Simulation summary

compound & space group & case & theory & remark & result & experiment \\
\hline
Zn2Hg2S3Se & Pmm2 & - & r2SCAN meta-GGA & - & calculated smallest direct gap 0.697 eV & - \\
monoclinic InGaO$_{3}$ & C2/m, #12 & uniaxial strain ∥ [010]: -1.5% & PBE+D4 & - & calculated band gap 1.52 eV & unstrained InGaO3 (β-Ga2O3 type, C2/m): band gap = 3.3 eV (approximate) \\
barium zirconium titanium oxide (Ba$_{2}$ZrTiO$_{6}$) & Fm$\bar{3}$m, #225 & - & DFT-LDA & doubtful: it includes the strain energy of another functional's geometry & energy of formation -3.57 eV per atom & - \\
nickel chromium carbide (NiCr$_{3}$C$_{4}$) & Pmmm, #47 & - & PET-OMat-S (machine-learned potential) & - & energy of formation 0.31 eV per atom & - \\
chromium oxide (Cr$_{2}$O$_{3}$) & R$\bar{3}$c, #167 & (11$\bar{2}$0) biaxial strain, ε$_{∥}$ = +1%, ε$_{⊥}$ = 0 & DFT (PBEsol) & - & mean distance to the nearest neighbour 1.952 Å; shortest distance from O to its first shell of neighbours 1.952 Å; longest distance from O to its first shell of neighbours 2.012 Å & - \\
full-Heusler VFe$_{2}$Al & - & - & MACE-MPA-0 (machine-learned potential) & - & bulk modulus 220 GPa & - \\
Ca3YFeO6 & R-3c & - & PBE+U & - & net moment 0.00 μB per atom & - \\
manganese cobalt nitride (Mn$_{2}$Co$_{2}$N) & Cmmm, #65 & applied [010]–[100] shear of +4.5% & DFT (PBE) & - & net moment 1.34 μB per atom & - \\
CdI2-type MgI2 & P-3m1 & -1% biaxial strain in the (0001) plane & revPBE+D3(BJ) & - & calculated smallest direct gap 4.002 eV & - \\
La$_{2}$O$_{2}$Te & I4/mmm, #139 & - & SevenNet-l3i5+D3(BJ) (machine-learned potential) & without LO-TO splitting & top optical phonon 412 cm⁻¹ & - \\
HfSnSe$_{2}$Te$_{2}$ & - & two-dimensional crystal & DFT (PBEsol) & - & work function 5.54 eV & - \\
In2PSb & P-4m2 & - & PBEsol+D3(BJ)-ATM & without LO-TO splitting & top optical phonon 290 cm⁻¹ & - \\